Mg3AuN in Pm-3m by vdW-DF2 -> density of states within about 0.4 eV of the Fermi level 0.327 states/eV per atom
W3MoSi8 in Cmmm, Al substituting for Si (next to 1 Mo, 5 Si and 4 W), 1 in 16 by r2SCAN -> lattice constant a 6.420 Å, lattice constant b 15.72 Å, lattice constant c 3.212 Å, mean distance from the doped site to its 10 nearest neighbours 2.633 Å, change in volume per atom 0.607 %
Ta2Re4W in C2/m by vdW-DF-cx (remark: doubtful: it includes the strain energy of another functional's geometry) -> formation energy -0.1 eV/atom
Ga5P4Sb in Cm by HSE06 -> volume 22 Å³/atom
CsCl-type VRu by r2SCAN -> density of states within about 0.2 eV of the Fermi level 1.558 states/eV per atom, mean Fermi velocity 3.195 10⁵ m/s
TeSeO4 in C222_1 by PBEsol -> mean distance from Se to its 4 nearest neighbours 1.883 Å
RbLiAg2Br4 in I222, Cd substituting for Ag, 1 in 8 by r2SCAN -> net spin moment of the cell 1 μB, largest spin moment on one atom 0.277 μB
Cd4Hg2S3Se3 in Pmm2, I substituting for Se (site 1 of 3), 1 in 6 by HSE06 -> theoretical widest gap near the Fermi level 0.798 eV, theoretical gap between filled and empty levels 0.000 eV
HfZrSbAs in P-3m1, (11-20) surface, 3.9 Å film by HSE06 -> density of states within about 0.2 eV of the Fermi level 0.412 states/eV per atom
FeCo2Ni in R3m, (11-20) surface, 4.9 Å film by BLYP (remark: doubtful: it includes the strain energy of another functional's geometry) -> surface energy 2.0 J/m2
Ca4Mg3H14 in P-62m, neutral Ca antisite on the Mg site (Ca_Mg), 63-atom cell, μi = μi(pure element) by PET-OMat-S+D3(BJ) (machine-learned potential) -> formation energy -0.4 eV
lead telluride (PbTe), (11-20) slab, ca. 11 Å thick by LDA -> theoretical band gap 0.0 eV
Ag2Al(010) surface in P2_1/m, slab thickness = 10.4 Å by HISS -> work function 4.1 eV
TaIrCoAl in P4mm, neutral Co antisite on the Ta site (Co_Ta), cell size N_atoms = 32 by TASK -> density of states within about 0.4 eV of the Fermi level 0.524 states/eV per atom
In6AlP6As in R3m, Zn-on-In substitution (Zn_In) (site 1 of 6), substitution level 1/18 by r²SCAN+D3(BJ) -> theoretical widest gap near the Fermi level 1.073 eV, theoretical gap between filled and empty levels 0.000 eV
Mg2Nb2O7 in C2/m, (110) surface, 10.4 Å film by LDA -> electron affinity 4.4 eV
Zn5HgTe6 in P31m by MACE-MPA-0+D3(BJ) (machine-learned potential) -> shear modulus (Hill average) 18.49 GPa, Young's modulus (Hill average) 49.48 GPa, highest zone-centre vibration of the computed cell 187.1 cm⁻¹, energy of mixing from ZnTe and HgTe in the P63mc structure 2.285 meV/atom, Poisson's ratio (Hill average) 0.338, longitudinal speed of sound in a polycrystal 3.537 km/s
double perovskite barium indium tantalate, Sc-on-Ba substitution (Sc_Ba), substitution level 1/8 by r2SCAN (remark: doubtful: it includes the strain energy of another functional's geometry) -> substitution energy 2.8 eV
Hg2SeTe(100) surface in Pmn2_1, slab thickness = 9.0 Å by HSE12 -> theoretical band gap 1.5 eV
LaVNiP2 in I-4m2, neutral La-site vacancy (v_La), 25-atom cell, μi = μi(pure element) by HSE06 (remark: doubtful: it includes the strain energy of another functional's geometry) -> formation energy 3.9 eV
Nb3VO10 in Pm by DSH -> theoretical band gap 4.3 eV
Sc2As in P-62m by HSE06 (remark: doubtful: it includes the strain energy of another functional's geometry) -> formation energy -1.1 eV/atom
Rb3FeO3 in C2/m by r2SCAN -> largest spin moment on one atom 3.673 μB
Mg2AuAg, (110) film, about 9 Å thick by rev-vdW-DF2 -> density of states within about 0.2 eV of the Fermi level 0.337 states/eV per atom